DFT results

Crystal, Case, Method, Remark, Log10 of the uptake rate on W(110) over that on Si3N4 (150 °C), Log10 of the uptake rate on W(110) over that on Si3N4 (250 °C), Log10 of the uptake rate on W(110) over that on Si3N4 (350 °C)
bare W(110) versus amorphous Si3N4 with 4.3 NH2 and 4.3 NH per nm², "initial uptake of tetrakis(dimethylamido)hafnium after the inhibitor trimethylamine (100 Pa; a full layer wherever it stays), precursor pressure at the surface 10 Pa", transition-state theory on rev-vdW-DF2//r2SCAN+rVV10 (no better than guessing on published processes), "this method missed its lab check on sticking probabilities; first steps on ideal surfaces, not a film's selectivity; one patch of a glass that a learned potential made; the slab has a lower form; this approach missed its lab check on selectivity; uptake on W(110) may be too high", -11.7, -9.5, -8.0